{"formula": "AuPt4Ba2Ge3", "sg": "P-4m2, no. 115", "xc": "r2SCAN meta-GGA", "field gradient Vzz (Au) [×10²¹ V/m²]": 8.02, "field gradient's asymmetry (Au)": 0.00}
{"formula": "NaCl3", "sg": "Pnma", "case": "holes", "xc": "HSE06 + SOC", "remark": "The holes are so heavy that they may hop rather than move in bands, which the calculation assumes", "Seebeck coefficient at 600 K (doping 1e+18 per cm³) [μV/K]": 854, "Seebeck coefficient at 600 K (doping 1e+19 per cm³) [μV/K]": 656, "Seebeck coefficient at 600 K (doping 1e+20 per cm³) [μV/K]": 458, "Seebeck coefficient at 600 K (doping 1e+21 per cm³) [μV/K]": 264}
{"formula": "InSbSe", "sg": "Cm, no. 8", "xc": "r2SCAN+rVV10", "rms displacement at 298 K (In, a) [Å]": 0.125, "rms displacement at 298 K (In, b) [Å]": 0.114, "rms displacement at 298 K (In, c) [Å]": 0.136, "rms displacement at 298 K (Sb, a) [Å]": 0.119, "rms displacement at 298 K (Sb, b) [Å]": 0.111, "rms displacement at 298 K (Sb, c) [Å]": 0.119}
{"formula": "IrRhHf2", "sg": "Pmmn, no. 59", "case": "recoil-free γ-ray resonance absorption by iridium-193", "xc": "r2SCAN meta-GGA", "quadrupole splitting (Ir) [mm/s]": 0.57, "field gradient Vzz (Ir) [×10²¹ V/m²]": 3.66, "field gradient's asymmetry (Ir)": 0.20}
{"formula": "Zn5Ir2Sr", "sg": "Immm, no. 71", "xc": "r2SCAN meta-GGA", "field gradient Vzz (Ir) [×10²¹ V/m²]": 6.15, "field gradient's asymmetry (Ir)": 0.51}
{"formula": "SnSO4", "sg": "P-1, no. 2", "xc": "r2SCAN+rVV10", "rms displacement at 298 K (Sn, a) [Å]": 0.119, "rms displacement at 298 K (Sn, b) [Å]": 0.111, "rms displacement at 298 K (Sn, c) [Å]": 0.133, "rms displacement at 298 K (S, a) [Å]": 0.106, "rms displacement at 298 K (S, b) [Å]": 0.103, "rms displacement at 298 K (S, c) [Å]": 0.101}
{"formula": "ZnSnxSi1−xAs2 (x = 0.875)", "sg": "I-42d, no. 122", "case": "random-alloy phase", "xc": "HSE06 hybrid DFT", "theoretical gap bowing [eV]": 0.33}
{"formula": "Ba2SrPt2", "sg": "C2/m", "xc": "r2SCAN meta-GGA", "field gradient Vzz (Pt) [×10²¹ V/m²]": -18.5, "field gradient's asymmetry (Pt)": 0.25}